First-principles data

According to r²SCAN, cubic CaAlBr$_{6}$ (Fm$\bar{3}$m, no. 225) has a volume of 38.0 Å³ per atom.
At the HSEsol level, cubic LiZrCoSi (F$\bar{4}$3m, no. 216) shows a volume of 12.6 Å³ per atom.